Simulation summary

Compound & Space group & Case & Functional & Mean lattice thermal conductivity in grains of 20 nm at 300 K by the Boltzmann equation in r2SCAN, with one element's mass changed [W/(m K)] \\
\hline
In$_{3}$AsSe$_{6}$ & No. 2 & temperature: 300, grain: 20, mass of: Se, mass: 127.6 & Boltzmann equation in r2SCAN+rVV10, with Se's mass set to 127.6 & 0.53 \\
CuZn$_{2}$GaS$_{4}$ & No. 121 & temperature: 300, grain: 20, mass of: S, mass: 79.0 & Boltzmann equation in r2SCAN, with S's mass set to 79 & 2.66 \\
CuCd$_{2}$GaS$_{4}$ & No. 121 & temperature: 300, grain: 20, mass of: Ga, mass: 114.8 & Boltzmann equation in r2SCAN, with Ga's mass set to 114.8 & 1.47 \\
ordered MgTe$_{0.5}$S$_{0.5}$ & No. 160 & temperature: 300, grain: 20, mass of: S, mass: 127.6 & Boltzmann equation in r2SCAN+rVV10, with S's mass set to 127.6 & 3.25 \\
Zn$_{3}$BeS$_{4}$ & No. 160 & temperature: 300, grain: 20, mass of: Be, mass: 65.4 & Boltzmann equation in r2SCAN, with Be's mass set to 65.4 & 3.28 \\
MgZnTeS & No. 160 & temperature: 300, grain: 20, mass of: S, mass: 79.0 & Boltzmann equation in r2SCAN+rVV10, with S's mass set to 79 & 3.71 \\
AlSiO$_{3}$ & No. 162 & temperature: 300, grain: 20, mass of: Si, mass: 70.8 & Boltzmann equation in r2SCAN, with Si's mass set to 70.8 & 10.01 \\
MgCd$_{2}$S$_{3}$ & No. 36 & temperature: 300, grain: 20, mass of: Mg, mass: 112.4 & Boltzmann equation in r2SCAN, with Mg's mass set to 112.4 & 2.64 \\